α-cristobalite SiO2(101) surface with 4.9 single silanol groups per nm², band of the C-H stretch of CH bonded to two C and Hf (4 modes per cell) at the reacting site after the step O-H* + Hf(MeCp)2Me(OMe) → O-Hf(MeCp)Me(OMe)* + MeCpH, lateral cell size 1.6 nm²; rev-vdW-DF2 (remark: not checked against measurements; the product may have lower forms); infrared intensity (per cell, field normal to the surface) 24 km/mol
2×1-reconstructed (100) face of silicon with each row consisting of identically oriented OH–Si–Si–H dimers, band of the bend of SiH bonded to three Si (4 modes per cell) at the reacting site after the step O-H* + O-MoO2Cl* → (O)2MoO2* + HCl (earlier: MoO2Cl2 binds at O-H and loses Cl as HCl), lateral cell size 1.2 nm²; r2SCAN+rVV10 (remark: not checked against measurements; the product may have lower forms); infrared intensity (per cell, field normal to the surface) 0.6 km/mol